Computed values

Task: estimate the r2SCAN+rVV10 result for Ru on Hf(0001) in pseudomorphic registry (1 monolayer) (remark: the slab's magnetism may be an artefact).
Answer: work function 4.20 eV, d$_{min}$ between first-ML atoms and substrate Hf 2.54 Å, magnitude of the topmost atomic layer's Hirshfeld magnetic moment per atom (spin only) 0.00 μ_B and d-band center of the top layer relative to the Fermi level -0.88 eV

Task: estimate the r2SCAN + Boltzmann transport with a constant mean free path result for OsNbTe$_4$ (Pmn2$_1$) (r²SCAN geometry, a < b < c setting) (remark: not checked against measurements; without dispersion, so weakly bound layers or chains may lie too far apart).
Answer: three-axis average of the transverse orbital MR at a field-mean free path product of 100 T nm 2.5 %, three-axis average of the transverse orbital MR at a field-mean free path product of 1000 T nm 89 %, longitudinal orbital MR (three-axis average, field × mean free path = 100 T nm) 0.59 % and longitudinal orbital MR (three-axis average, field × mean free path = 1000 T nm) 11 %

Task: estimate the r2SCAN on r2SCAN+rVV10 geometries result for a C atom (in C5O5W; bonded to O and W; one of 3 alike) of the adsorbed product of the step W(CO)6 → W(CO)5* + CO* on clean W(110) (surface concentration Γ = 0.88 nm⁻²) (remark: the product may have lower forms).
Answer: C Bader charge (ground state) 0.91 e, q$_{Bader}$(C) with the core hole (hole charge included) 0.28 e, core-hole-induced increase in the adsorbate's Bader electron count (overestimates CT) 0.94 and spread of the C 1s initial-state shifts across like atoms (highest minus lowest) 0.11 eV

Q: What does RPBE on r2SCAN geometries give for vacancy-assisted lithium migration in CoSi$_2$ (cobalt disilicide) (Fm-3m) (on the Si sublattice, in a pair with one Si vacancy) (remark: not checked against measurements; an upper bound; a lower path may be missing; activation energies built on it missed their lab check)?
A: The E$_m$ (3D) is 1.42 eV and the highest saddle-point energy for solute jumps, relative to the most stable solute–vacancy pair is 0.92 eV.

Q: What does r2SCAN+rVV10 give for a Si atom (bonded to 3 H and N, and to O of the surface) of intact adsorbed SiH3(NMe2) on amorphous InGaZnO4 with 6.9 OH per nm² (coverage 0.86 per nm²) (remark: one small patch, and a learned potential made the glass; the surface is metastable, as it has a lower form; partly dissociated, with a bond stretched by over 18%)?
A: The smallest bond length d(Si–H) is 1.49 Å, the longest Si–H bond length is 1.55 Å, the r(Si-N) is 2.07 Å, the bond length between adsorbate Si and surface O is 1.72 Å and the perpendicular height above the outermost heavy atom of the adsorbate-free substrate is 0.1 Å.

Q: What does r2SCAN+rVV10 give for the reaction Ge-H* + SiH3Cl → Ge-Cl* + SiH4 on H-terminated Ge(100)-(2×1), one H per surface dimer atom (slab cell with a surface area of 1.28 nm²) (remark: this method missed its lab check on barriers; a lower path may exist)?
A: The reaction barrier from the adsorbed state is 1.59 eV and the transition-state energy relative to the separated reactants is 1.31 eV.

Task: estimate the HSE result for Ge on Si's site next to interstitial H in β-Si3N4 (P63/m) (charge 0, spin 1/2, about Cs symmetry, nucleus: Si with 4 N at 1.71 to 1.77 Å, 2.77 Å from the atom with the most spin, mean of 2 alike) (remark: this charge is never the stable one; the isotropic part lacks core polarization).
Answer: ²⁹Si A-tensor principal component of least magnitude -0.73 MHz, intermediate-magnitude principal value of the ²⁹Si hyperfine tensor 2.32 MHz and largest-magnitude principal component of A(²⁹Si) 2.60 MHz

Q: What does PBEsol ΔSCF on r2SCAN+rVV10 geometries give for an N atom (in C4H13HfN2; bonded to 2 C and Hf) of the adsorbed product of the step O-Hf(NMe2)3* → O-HfH(NMe2)2* + MeN=CH2 (earlier: Hf(NMe2)4 binds at O-H and loses NMe2 as HNMe2) on hydroxylated m-HfO$_2$(-111) with terminal and bridging OH coverages of 2.3 and 2.3 nm⁻² (surface concentration Γ = 0.76 nm⁻²) (remark: its lab check passed, but had no case like this; the product may have lower forms)?
A: The N 1s binding energy (referenced to the vacuum level of the adsorbate-free surface, calibrated to one measured line) is 402.85 eV.

Task: estimate the RPBE//rev-vdW-DF2 result for the elementary step MoOCl* → MoCl* + O* on Si-terminated MoSi$_2$(10-11) (hexagonal phase) (remark: this method puts whole depositions too far uphill).
Answer: reaction energy relative to isolated adsorbed species, without coadsorbate interactions -0.44 eV

Q: What does r2SCAN ΔSCF on r2SCAN+rVV10 geometries give for a surface Al atom (bonded to 4 O, and to N of the adsorbate; 1.7 Å below the adsorbate-free surface's top heavy atom) beside intact adsorbed SiMe3(NMe2) on amorphous Al2O3 with 7.2 OH per nm² (coverage 0.90 per nm²) (remark: its lab check passed, but had no case like this; one small patch, and a learned potential made the glass; the surface is metastable, as it has a lower form; its calibration, in a metal, may not carry over)?
A: The Al 2p3/2 binding energy (referenced to the vacuum level of the adsorbate-free surface, calibrated to one measured line) is 79.91 eV.

Q: What does r²SCAN give for Pd on Si's site in Pd2Si (P-62m) (the 2c Si site) (remark: the crystal distorts easily, so it may depend on the cell; a host atom left its site as it relaxed; may depend on the cell's size)?
A: The relaxation volume in a 180-site supercell is 12.4 Å3, the shortest defect–Si distance is 2.51 Å and the net atomic charge of the Pd defect atom from Bader analysis is -0.33 e.

Task: estimate the RPBE + transition-state theory with r2SCAN vibrations result for a single Si vacancy at the Si-terminated PdSi(011) surface (MnP type) (unreconstructed surface, lowest-energy termination) (remark: the same calculation in r2SCAN missed its lab check on pure metals' adatoms; this ideal face wouldn't be stable in equilibrium).
Answer: lg D$_{defect}$ (D in cm²/s, 300 °C, ⊥ [100]) -11.1, log₁₀ δD (surface mass transport, cm³/s, 100 °C, across [100], stoichiometric) -27.8, log₁₀ δD (surface mass transport, cm³/s, 300 °C, across [100], stoichiometric) -21.7 and log₁₀ δD (surface mass transport, cm³/s, 400 °C, across [100], stoichiometric) -20.0